According to r2SCAN+rVV10, trigonal Pt2Re2SeTe7 (space group No. 156) has a V/N of 25.3 Å3/atom.